First-principles data

crystal  symmetry  case  method  result
GdYCu2O2Te2  P4mm, no. 99  -  r2SCAN  Te 5p PDOS per atom integrated over occupied states 4.8; tellurium 5p band centre (filled states only, valence band top at zero) -3.42 eV
Ni8Al  I4/mmm, no. 139  -  r2SCAN  Ni 3d PDOS per atom integrated over occupied states 8.8; Ni 3d-band center vs. E_F (occupied states) -2.17 eV; Al 3p PDOS per atom integrated over occupied states 2.6; Al 3p-band center vs. E_F (occupied states) -4.39 eV
Ba5Er8Zn4O21  I4/m, no. 87  -  r2SCAN  effective mass of electrons in the (001) plane 5.7 m₀; m_e*[001] 1.0 m₀
Na2FeU2(C2O4)6·4H2O  P-1, no. 2  -  r²SCAN+U  NN H–O separation 0.97 Å; NN C–O separation 1.23 Å; NN Fe–O separation 2.12 Å; NN Na–O separation 2.32 Å; NN U–O separation 2.35 Å
NiAsP  P213, no. 198  -  r2SCAN  As quadrupolar coupling constant C_Q (absolute value) 40.1 MHz; frequency of the uppermost As NQR line 20.1 MHz; phosphorus electric field gradient (V_zz) 2.82 ×10²¹ V/m²; EFG asymmetry parameter η at the P site 0.00
Ca2AuZnSn2  P-6m2, no. 187  -  r2SCAN  (ρλ)_max (worst transport axis) 23.9 ×10⁻¹⁶ Ω m²
Li2CuH3  C2/c, no. 15  -  r2SCAN  hole mass 28° off the a-axis 0.28 m₀; hole effective mass along the b axis 2.2 m₀; hole effective mass along a direction 4° from [101] 2.9 m₀
Cu2ScInO4  P-3m1, no. 164  -  r²SCAN shifted to the HSE06 gap  theoretical optical absorption onset relative to E_g 1.42 eV; energy at which direct absorption first reaches 10 per micrometre 4.28 eV; coefficient of direct absorption for 589 nm light 0.00 per μm; ideal solar conversion efficiency of a 0.5 micron thick PV cell without phonon-assisted absorption 1.0 %
NaCmBr4  P-1  -  r²SCAN+rVV10  E_f -1.9 eV per atom
ThFe2Si2  I4/mmm  -  r2SCAN  interband part of Im ε(ω) at a photon energy of 0.5 eV 48; interband part of Im ε(ω) at a photon energy of 0.75 eV 40; interband part of Im ε(ω) at a photon energy of 1 eV 32; interband part of Im ε(ω) at a photon energy of 1.25 eV 27; interband part of Im ε(ω) at a photon energy of 1.5 eV 23; interband part of Im ε(ω) at a photon energy of 2 eV 17
Mg2NbBO6  Pnma  -  r2SCAN  m_e* 5.40 m₀
Bi2MoO6  Pbca, no. 61  -  r2SCAN  density-of-states mass of conduction electrons 0.95 m₀; N_c at 300 K 2.3e+19 per cm³; energy distance from the lowest conduction band to the next 0.00 eV; hole effective mass m_h* 2.5 m₀; hole density-of-states effective mass 7.8 m₀; valence band effective density of states N_v at 300 K 5.4e+20 per cm³
GdHoO2Se  P3m1, no. 156  155Gd Mössbauer effect  r2SCAN  δ(Gd) relative to the SmPd3 source 0.51 mm/s; signed quadrupole coupling constant (QCC) of Gd -0.25 mm/s; gadolinium electric field gradient (V_zz) -0.58 ×10²¹ V/m²; EFG asymmetry parameter η at the Gd site 0.02
Na3Ni(CO3)(PO4)  P21/m, no. 11  -  HSE06  theoretical minimum direct energy gap 5.63 eV
V2Fe4Al3  P-3m1, no. 164  -  r2SCAN  largest local spin moment inside an integration sphere 2.04 Bohr magnetons
Pt2InBi2  P21/m, no. 11  -  r2SCAN  CIELAB lightness L* 81; color coordinate a* -1; b* 6; C*_ab 6